SbTe3O8 (Ia-3, #206) by r2SCAN => mean net atomic charge of Sb from Bader analysis 2.66 e, mean net atomic charge of Te from Bader analysis 2.39 e, mean net atomic charge of O from Bader analysis -1.23 e
MgV3Ru4 (P4/mmm, #123) by r2SCAN => mean net atomic charge of Mg from Bader analysis 1.57 e, mean net atomic charge of V from Bader analysis 1.15 e, mean net atomic charge of Ru from Bader analysis -1.25 e
LuHCl2 (P63/mmc) by r²SCAN+rVV10 => mean net atomic charge of Lu from Bader analysis 2.03 e, mean net atomic charge of H from Bader analysis -0.62 e, mean net atomic charge of Cl from Bader analysis -0.71 e
Ra2CdAs2 (Cmc21, #36) by r²SCAN+rVV10 => mean net atomic charge of Ra from Bader analysis 1.33 e, mean net atomic charge of Cd from Bader analysis 0.29 e, mean net atomic charge of As from Bader analysis -1.47 e